ZrHf3N3(11-20) surface (space group #160), 8.0 Å film / HSE12s (remark: doubtful: it includes the strain energy of another functional's geometry) / surface energy per unit area: 2.50 J/m²
monoclinic wolframite NbScO4, Hf dopant on a Sc site, 1 in 4 / EV93 / M_tot per cell: 0.998 μB / largest local spin magnetic moment μ_spin: 0.583 μB
MoHf2O6 (space group #2), W dopant on a Mo site, 1 in 4 / HSE (remark: doubtful: the cell's symmetry or starting geometry may have kept it from a lower structure) / calculated widest band gap in the vicinity of the Fermi level: 1.375 eV / calculated gap between the highest occupied and lowest unoccupied levels: 0.149 eV
ZnNiRhV(110) surface (space group #99), 7.7 Å film / PET-OMat-S (machine-learned potential) / surface energy per unit area: 1.92 J/m²